First-principles data

When a neutral N vacancy defect (site 2 of 2) in beta-silicon nitride (28-atom cell) is calculated with TPSS, the total magnetization of the cell is 1 μ_B and the largest on-site spin moment is 0.109 μ_B.